Calculated properties

cubic LiV2O4 (space group Fd-3m), bands: r2scan, kelvin: 600 / r2SCAN+DMFT on the frontier bands at 600 K, paramagnetic / Eg from paramagnetic frontier-band DMFT 0.0 eV / screened local moment along a single axis in paramagnetic frontier-band DMFT 1.3 Bohr magnetons
monoclinic VF4 (space group P21/c), kelvin: 600 / PBEsol+DMFT on the frontier bands at 600 K, paramagnetic / Eg from paramagnetic frontier-band DMFT 5.1 eV / screened local moment along a single axis in paramagnetic frontier-band DMFT 1 Bohr magnetons / single-axis instantaneous local moment (frontier-band DMFT) 1 Bohr magnetons
rhombohedral KRuO3 (space group R-3), u: 3.0, j: 0.25, kelvin: 600 / PBEsol+DMFT on the frontier bands at 600 K with U = 3 eV and J = 0.25 eV, paramagnetic / Eg from paramagnetic frontier-band DMFT 1.3 eV / screened local moment along a single axis in paramagnetic frontier-band DMFT 2.9 Bohr magnetons / single-axis instantaneous local moment (frontier-band DMFT) 2.9 Bohr magnetons
monoclinic MnF3 (space group C2/c), bands: r2scan, kelvin: 600 / r2SCAN+DMFT on the frontier bands at 600 K, paramagnetic / Eg from paramagnetic frontier-band DMFT 4.2 eV / screened local moment along a single axis in paramagnetic frontier-band DMFT 4 Bohr magnetons / single-axis instantaneous local moment (frontier-band DMFT) 3.99 Bohr magnetons
tetragonal Sr2TcO4 (space group I4/mmm), bands: r2scan, kelvin: 600 / r2SCAN+DMFT on the frontier bands at 600 K, paramagnetic / Eg from paramagnetic frontier-band DMFT 1.5 eV / screened local moment along a single axis in paramagnetic frontier-band DMFT 2.9 Bohr magnetons / single-axis instantaneous local moment (frontier-band DMFT) 2.92 Bohr magnetons
monoclinic Li2CoO3 (space group C2/m), kelvin: 600 / PBEsol+DMFT on the frontier bands at 600 K, paramagnetic / Eg from paramagnetic frontier-band DMFT 0.8 eV / screened local moment along a single axis in paramagnetic frontier-band DMFT 1 Bohr magnetons / single-axis instantaneous local moment (frontier-band DMFT) 1.04 Bohr magnetons
KCoF4 (space group Cmcm), kelvin: 600 / PBEsol+DMFT on the frontier bands at 600 K, paramagnetic / Eg from paramagnetic frontier-band DMFT 4.2 eV / screened local moment along a single axis in paramagnetic frontier-band DMFT 4 Bohr magnetons / single-axis instantaneous local moment (frontier-band DMFT) 3.99 Bohr magnetons
tetragonal Ba2TiVO6 (space group P4/mmm), kelvin: 600 / PBEsol+DMFT on the frontier bands at 600 K, paramagnetic / Eg from paramagnetic frontier-band DMFT 0.0 eV / m*/m_band (DMFT on the frontier bands) 2.4 / Sommerfeld coefficient γ per formula unit from DMFT on the frontier bands 17.8 mJ/(mol K²) / screened local moment along a single axis in paramagnetic frontier-band DMFT 0.6 Bohr magnetons / single-axis instantaneous local moment (frontier-band DMFT) 1.02 Bohr magnetons
tetragonal Cu2VO4 (space group I41/amd), bands: r2scan, kelvin: 600 / r2SCAN+DMFT on the frontier bands at 600 K, paramagnetic / Eg from paramagnetic frontier-band DMFT 0.0 eV
orthorhombic V2Cl5F (space group Fdd2), bands: r2scan, kelvin: 600 / r2SCAN+DMFT on the frontier bands at 600 K, paramagnetic / Eg from paramagnetic frontier-band DMFT 3.2 eV / screened local moment along a single axis in paramagnetic frontier-band DMFT 2 Bohr magnetons / single-axis instantaneous local moment (frontier-band DMFT) 2 Bohr magnetons
MgTi2O4 (space group Fd-3m), kelvin: 600 / PBEsol+DMFT on the frontier bands at 600 K, paramagnetic / Eg from paramagnetic frontier-band DMFT 1.9 eV / screened local moment along a single axis in paramagnetic frontier-band DMFT 1 Bohr magnetons / single-axis instantaneous local moment (frontier-band DMFT) 1 Bohr magnetons
monoclinic Rb2CuBeCl6 (space group P21/m), bands: r2scan, kelvin: 600 / r2SCAN+DMFT on the frontier bands at 600 K, paramagnetic / Eg from paramagnetic frontier-band DMFT 3.9 eV / screened local moment along a single axis in paramagnetic frontier-band DMFT 1 Bohr magnetons